Calculated properties

Formula & System & Theory & Remark & ¹¹⁵In quadrupolar coupling constant C_Q [MHz] \\
\hline
InGaZnO$_{4}$ in a low-density amorphous state at 5.24 g/cm³ & In atom (bonded to 5 O; 3.08 Å from the defect) at interstitial H (charge -1; as H on metal; nearest metals Zn at 1.8 Å, In at 1.9 Å, In at 2.8 Å, Ga at 2.8 Å and In at 3.1 Å) & HSE06 on r²SCAN geometries & such values missed their lab check, which had only other elements; a learned potential made the glass; usually not the lowest form at this charge & -238 \\